First-principles data

* AgCaP [P4/nmm, no. 129]: DFT-r2SCAN m*_DOS (electrons) 1.2 mₑ, effective density of states at the conduction band edge at 300 K 3.4e+19 cm⁻³, ΔE to next CB 0.00 eV, mh 0.30 mₑ, hole DOS mass mdh 0.66 mₑ, effective density of states in the valence band at 300 K 1.3e+19 cm⁻³